Computed values

Task: estimate the ωB97M-V//ωB97X-D3(BJ) result for the reactant complex of the gas-phase oxidative addition Mo(C6H6)(CO)2 + HI → MoH(C6H6)I(CO)2 (singlet) (remark: not checked against measurements).
Answer: 298 K enthalpy referenced to the isolated reactants -79.3 kJ mol⁻¹

Q: What does PW6B95-D3(BJ)//ωB97X-D3(BJ) give for the product complex for the gas-phase ligand-exchange reaction MoF5 + BCl3 → MoClF4 + BCl2F (doublet state) (remark: not checked against measurements)?
A: The 298 K enthalpy referenced to the isolated reactants is -73.9 kJ mol⁻¹.

Q: What does PW6B95-D3(BJ)//ωB97X-D3(BJ) give for the product complex for the gas-phase ligand-exchange reaction BBr3 + Al(CH3)2Cl → BBr2Cl + Al(CH3)2Br (total electron spin 0) (remark: not checked against measurements)?
A: The 298 K enthalpy referenced to the isolated reactants is -44.3 kJ mol⁻¹.

Task: estimate the PW6B95-D3(BJ)//ωB97X-D3(BJ) result for the gas-phase CuI·N2O reactant complex for oxygen transfer giving CuOI + N2 (total electron spin 0) (remark: not checked against measurements).
Answer: 298 K enthalpy referenced to the isolated reactants -76.2 kJ mol⁻¹

Q: What does PW6B95-D3(BJ)//ωB97X-D3(BJ) give for the product complex of the gas-phase protolysis Al(CH3CH(CH3)O)(CH3)2 + CH3SH → Al(CH3S)(CH3)2 + CH3CH(CH3)OH (total electron spin 0) (remark: not checked against measurements)?
A: The 298 K enthalpy referenced to the isolated reactants is -58.2 kJ mol⁻¹.

Task: estimate the r2SCAN-D4//ωB97X-D3(BJ) result for the post-abstraction complex for MoF5 + SiCl3 → MoF4 + SiCl3F (gas phase) (multiplicity = 3) (remark: not checked against measurements).
Answer: 298 K enthalpy referenced to the isolated reactants -237.2 kJ mol⁻¹

Task: estimate the PW6B95-D3(BJ)//ωB97X-D3(BJ) result for the pre-reactive complex for the protonolysis reaction MoO(OH)3Cl + H2O → MoO(OH)4 + HCl in the gas phase (total electron spin 0) (remark: not checked against measurements).
Answer: 298 K enthalpy referenced to the isolated reactants -45.9 kJ mol⁻¹

Task: estimate the r2SCAN-D4//ωB97X-D3(BJ) (ωB97X-V for some structures) result for a reaction intermediate of Co(CH2CHCH2)(CO)3 + TiCl4 → CoCl(CO)3 + Ti(CH2CHCH2)Cl3 (ligand exchange, gas phase) (on the singlet surface, new bonds made with the old ones still present) (remark: not checked against measurements).
Answer: 298 K enthalpy referenced to the isolated reactants 49.3 kJ mol⁻¹

Task: estimate the ωB97M-V//ωB97X-D3(BJ) result for the product complex of the gas-phase oxygen transfer IrCl(CO)2 + N2O → IrOCl(CO)2 + N2 (total electron spin 0) (remark: not checked against measurements; strong spin-orbit coupling is left out).
Answer: 298 K enthalpy referenced to the isolated reactants -72.7 kJ mol⁻¹

Task: estimate the ωB97M-V//ωB97X-D3(BJ) result for the entrance-channel complex of the gas-phase W(CH3)6 + O → W(CH2)(CH3)5 + OH abstraction (multiplicity = 3) (remark: not checked against measurements).
Answer: 298 K enthalpy referenced to the isolated reactants -4.1 kJ mol⁻¹

Task: estimate the ωB97M-V//ωB97X-D3(BJ) result for the product complex of the gas-phase ligand exchange GaH(C2H5)2 + BH3 → GaH2(C2H5) + BH2CH2CH3 (singlet) (remark: not checked against measurements).
Answer: 298 K enthalpy referenced to the isolated reactants -146.0 kJ mol⁻¹

Task: estimate the ωB97M-V//ωB97X-D3(BJ) result for the pre-reactive complex for the protonolysis reaction Ta(CH3O)3(NH2)2 + NH3 → Ta(CH3O)2(NH2)3 + CH3OH in the gas phase (total electron spin 0) (remark: not checked against measurements).
Answer: 298 K enthalpy referenced to the isolated reactants -38.8 kJ mol⁻¹

Task: estimate the ωB97M-V//ωB97X-D3(BJ) result for the reactant complex of the gas-phase protolysis SiF4 + (CH3)2NNH2 → SiF3NHN(CH3)2 + HF (singlet) (remark: not checked against measurements).
Answer: 298 K enthalpy referenced to the isolated reactants -53.6 kJ mol⁻¹

Q: What does PW6B95-D3(BJ)//ωB97X-D3(BJ) give for the post-reaction complex of the gas-phase protolysis PtF6 + CH3OH → Pt(CH3O)F5 + HF (multiplicity = 3) (remark: not checked against measurements; strong spin-orbit coupling is left out)?
A: The 298 K enthalpy referenced to the isolated reactants is -176.5 kJ mol⁻¹.

Q: What does PBE0-D3(BJ)//ωB97X-D3(BJ) give for the pre-reactive complex for the protonolysis reaction TaF5 + CH3SH → Ta(CH3S)F4 + HF in the gas phase (total electron spin 0) (remark: not checked against measurements)?
A: The 298 K enthalpy referenced to the isolated reactants is -77.0 kJ mol⁻¹.

Task: estimate the ωB97M-V//ωB97X-D3(BJ) result for the product complex of the gas-phase protolysis RuF5 + HI → RuF4I + HF (quartet) (remark: not checked against measurements).
Answer: 298 K enthalpy referenced to the isolated reactants -129.6 kJ mol⁻¹